Simulation summary

* L12 TiPt3: WC (remark: doubtful) DOS near EF (about ±0.2 eV) 0.420 states/eV per atom